With HSE06 on r²SCAN geometries, we obtain for an O atom (bonded to 2 Ga and 1 Zn; 3.23 Å from the defect) at an O vacancy (charge 0; the missing O was bonded to 2 In, 1 Ga and 1 Zn; nearest metals In at 1.9 Å, Zn at 2.0 Å, Ga at 2.0 Å, In at 2.1 Å and Zn at 3.3 Å) in amorphous-phase InGaZnO4 (remark: such values missed their lab check; a learned potential made the glass) a ¹⁷O C_Q of 4.49 MHz.
Calculations on an O atom (neighbours Ga at 1.84 Å (which has 4 O), Zn at 2.19 Å (4 O), In at 2.26 Å (5 O), In at 2.35 Å (5 O); 2.91 Å from the defect) at an O vacancy (charge 0; the missing O was bonded to 2 In, 1 Ga and 1 Zn; nearest metals Ga at 1.7 Å, In at 2.0 Å, In at 2.2 Å, Zn at 2.2 Å and Zn at 3.1 Å) in In-Ga-Zn oxide (amorphous, 2:1:1 metal atomic ratio) with HSE06 on r²SCAN geometries (remark: such values missed their lab check; a learned potential made the glass; it may ionize in a larger cell) yield a ¹⁷O C_Q of 4.04 MHz and an asymmetry parameter η of the electric field gradient tensor of 0.70.
Calculations on an O atom (bonded to 1 In, 1 Ga and 2 Zn; to 1 Ga and 2 Zn without the defect; 2.44 Å from the defect) at interstitial H (charge -1; as H on metal; nearest metals Ga at 1.6 Å, Ga at 2.4 Å, Zn at 2.4 Å, Zn at 2.9 Å and In at 3.2 Å) in amorphous In-Ga-Zn oxide (In:Ga:Zn = 5:1:6) with DFT (r2SCAN) (remark: such values missed their lab check; a learned potential made the glass; usually not the lowest form at this charge) yield a ¹⁷O C_Q of -3.38 MHz and an asymmetry parameter η of the electric field gradient tensor of 0.49.
Calculations on an O atom (bonded to 3 In and 1 Zn at 2.07 to 2.18 Å) in In-Ga-Zn oxide (amorphous, 2:1:2 metal atomic ratio) (quenched sample no. 4, free of defects) with HSE06 on r²SCAN geometries (remark: such values missed their lab check; a learned potential made the glass) yield a ¹⁷O C_Q of 1.83 MHz.
With DFT (r2SCAN), we obtain for an O atom (bonded to 4 In; 3.00 Å from the defect) at interstitial H (charge -1; as a hydroxyl; nearest metals In at 2.4 Å, In at 2.5 Å, In at 2.6 Å, In at 2.9 Å and In at 3.1 Å) in In-Ga-Zn oxide (amorphous, 10:1:1 metal atomic ratio) (remark: such values missed their lab check; a learned potential made the glass; it may ionize in a larger cell; metals trap two of the electrons, and in HSE06 such forms are almost never as stable as charge +1) a ¹⁷O C_Q of 2.62 MHz and an asymmetry parameter η of the electric field gradient tensor of 0.69.
Calculations on an O atom (bonded to 1 Ga and 2 Zn; 3.79 Å from the defect) at interstitial H (charge -1; as a hydroxyl; nearest metals In at 2.3 Å, In at 2.5 Å, Zn at 2.5 Å, In at 2.6 Å and In at 2.8 Å) in In-Ga-Zn oxide (amorphous, 4:2:3 metal atomic ratio) with LAK on r²SCAN geometries (remark: such values missed their lab check; a learned potential made the glass; metals trap two of the electrons, and in HSE06 such forms are almost never as stable as charge +1) yield a ¹⁷O C_Q of 4.82 MHz.
With LAK on r²SCAN geometries, we obtain for an O atom (bonded to 3 In and 1 Zn; 3.07 Å from the defect) at an O vacancy holding two H (charge +2; as one H on metal and a hydroxyl; the missing O was bonded to 4 In; nearest metals In at 2.0 Å, In at 2.1 Å, In at 2.4 Å, In at 2.6 Å and In at 3.5 Å) in amorphous indium-zinc oxide (1:1 In:Zn) (remark: such values missed their lab check; a learned potential made the glass) a ¹⁷O C_Q of 2.70 MHz.
With LAK on r²SCAN geometries, we obtain for an O atom (bonded to 1 In and 2 Ga at 1.85 to 2.06 Å) in amorphous indium-gallium oxide (1:5 In:Ga) (quenched sample no. 1, free of defects) (remark: such values missed their lab check; a learned potential made the glass) a ¹⁷O C_Q of 4.75 MHz.
Calculations on an O atom (bonded to 2 Ga and 1 Zn; 3.07 Å from the defect) at interstitial H (charge +1; as a hydroxyl; nearest metals Ga at 2.2 Å, Zn at 2.4 Å, Zn at 2.5 Å, Zn at 2.6 Å and Ga at 2.7 Å) in amorphous gallium-zinc oxide (1:1 Ga:Zn) with LAK on r²SCAN geometries (remark: such values missed their lab check; a learned potential made the glass) yield a ¹⁷O C_Q of 4.95 MHz.
With DFT (r2SCAN), we obtain for an O atom (bonded to 4 In; 3.46 Å from the defect) at interstitial H (charge +1; as a hydroxyl; nearest metals Zn at 2.4 Å, In at 2.6 Å, Ga at 2.6 Å, In at 2.8 Å and In at 3.1 Å) in amorphous In-Ga-Zn oxide (In:Ga:Zn = 5:1:3) (remark: such values missed their lab check; a learned potential made the glass) a ¹⁷O C_Q of 2.50 MHz and an asymmetry parameter η of the electric field gradient tensor of 0.62.
Calculations on an O atom (bonded to 2 Ga and 1 Zn; 2.91 Å from the defect) at an O vacancy holding one H (charge +1; as H on metal; the missing O was bonded to 1 In, 1 Ga and 2 Zn; nearest metals Ga at 1.8 Å, Zn at 1.9 Å, In at 2.4 Å, Zn at 2.6 Å and Ga at 3.6 Å) in amorphous In-Ga-Zn oxide (In:Ga:Zn = 1:3:2) with LAK on r²SCAN geometries (remark: such values missed their lab check; a learned potential made the glass) yield a ¹⁷O C_Q of 4.44 MHz.
Calculations on an O atom (bonded to 1 In, 1 Ga and 1 Zn; to 2 In, 1 Ga and 1 Zn without the defect; 3.47 Å from the defect) at interstitial H (charge -1; as a hydroxyl; nearest metals Zn at 2.4 Å, Zn at 2.7 Å, In at 2.7 Å, In at 2.7 Å and In at 2.8 Å) in In-Ga-Zn oxide (amorphous, 1:3:6 metal atomic ratio) with HSE06 on r²SCAN geometries (remark: such values missed their lab check; a learned potential made the glass; metals trap two of the electrons, and in HSE06 such forms are almost never as stable as charge +1; includes a lasting rearrangement of the glass) yield a ¹⁷O C_Q of 4.58 MHz.